## CaCu5-type LaCu5 (space group P6/mmm)
AM05 results
calculated band gap: 0.00 eV
expt.: band gap = 0 eV (Haucke compound, a metal, no gap)

## Li<sub>2</sub>CN<sub>2</sub> (space group I4/mmm), uniaxially strained by +1% along [001]
DFT-PBE results
calculated band gap: 3.75 eV

## SiGe (space group P-3m1), biaxial ε<sub>∥</sub> = +3%, (0001) plane
DFT-HSE06 results
calculated band gap: 0.24 eV
expt.: Si0.5Ge0.5 (alloy, amorphous): optical gap = 1.43 eV (film, hydrogenated a-Si,Ge:H, about 50 at.% Ge, magnetron sputtered, Tauc plot)

## 3C-SiC (space group F-43m)
HSE06@PBE results
calculated band gap: 2.26 eV
expt.: band gap = 2.42 eV (3C, indirect, cryogenic temperature)

## ScGaN<sub>2</sub> (space group R-3m), biaxial ε<sub>∥</sub> = +1%, (0001) plane
DFT-PBEsol results
calculated band gap: 1.40 eV

## 2H-LiNbS<sub>2</sub>
PBE0@PBE results
calculated band gap: 1.71 eV

## B<sub>3</sub>N<sub>2</sub>P (space group I-4m2), biaxial ε<sub>∥</sub> = +1%, (100) plane
optB88-vdW results
calculated band gap: 1.42 eV

## AlBAs<sub>2</sub> (space group P3m1)
DFT-HSE06 results
calculated band gap: 0.88 eV

## antifluorite Li<sub>2</sub>Te, uniaxially strained by +1.2% along [111]
DFT (LDA) results
calculated band gap: 2.33 eV

## GaAs, biaxial ε<sub>∥</sub> = -3%, (111) plane
HSE06@PBE results
calculated band gap: 1.28 eV
expt.: unstrained GaAs (cubic, F-43m): band gap = 1.4 eV (298 K)

## brucite MgH<sub>2</sub>O<sub>2</sub> (space group P-3m1)
DFT-r2SCAN results
calculated band gap: 5.32 eV

## BV2 (space group P-3m1), on the lattice of CV2
DFT-r2SCAN results
calculated band gap: 0.00 eV